Simulation summary

According to r2SCAN+rVV10, Pm-3m Pd3Sn(100) on I4/mmm Ba2SnO4(001) has a shortest distance across of 2.38 Å and an interface dipole of 2.54 eV.
At the r2SCAN+rVV10 level, the tetragonal Sn(110)/rhombohedral AlF₃(0001) interface shows a shortest distance across of 2.48 Å and an interface dipole of -2.20 eV.
At the r2SCAN+rVV10 level, the cubic TiIr₃(110)/rhombohedral GeSb₂Te₄(0001) interface shows a shortest distance across of 2.64 Å and an interface dipole of 0.454 eV.
At the r2SCAN+rVV10 level, P63/mmc Ru2B3(10-10) on P-4m2 InGaSb2(100) [zincblende (110)] shows a shortest distance across of 2.17 Å and an interface dipole of 0.859 eV.
According to r2SCAN+rVV10, the fcc Au(110)/antifluorite K₂Te(110) interface, lattice match 2 has a shortest distance across of 2.78 Å and an interface dipole of 2.02 eV.
At the r2SCAN+rVV10 level, the cubic C(110)/cubic HfO₂(110) interface, lattice match 4 shows a shortest distance across of 1.37 Å.
At the r2SCAN+rVV10 level, the fcc Al(111)/orthorhombic RuGa₂(111) interface, lattice match 3 shows a shortest distance across of 2.53 Å and an interface dipole of -0.431 eV.
At the r2SCAN+rVV10 level, the fcc Pt(111)/SiO₂(101) [P4₁2₁2] interface shows a shortest distance across of 2.18 Å and an interface dipole of -2.03 eV.
At the r2SCAN+rVV10 level, the fcc Al(100)/cubic CsPbCl₃(100) interface shows a shortest distance across of 2.55 Å and an interface dipole of 0.165 eV.
According to r2SCAN+rVV10, the trigonal ZrTe₂(0001)/rhombohedral InSe(0001) interface has a shortest distance across of 3.86 Å and an interface dipole of -0.0488 eV.
At the r2SCAN+rVV10 level, the hexagonal Ta₂AlC(0001)/brownmillerite-type Ca₂Al₂O₅(110) interface shows a shortest distance across of 1.92 Å and an interface dipole of 1.82 eV.
At the r2SCAN+rVV10 level, Pnma SrY2O4(001) on P41212 SiO2(001), fit 2 shows a shortest distance across of 1.64 Å and an interface dipole of -4.07 eV.